{"formula": "monoclinic hafnium oxide", "sg": "P2₁/c", "case": "iridium at the hafnium position, charge -3, atom: Hf with 7 O at 2.06 to 2.32 Å and 1 Ir at 2.66 Å, 2.7 Å from the defect", "xc": "PBEsol ΔSCF on r2SCAN geometries", "remark": "such values missed their lab check, which had only other elements; the frozen core may make Hf's shifts 10 to 20% too large", "Hf 4f core-level shift relative to the perfect crystal [eV]": -1.02}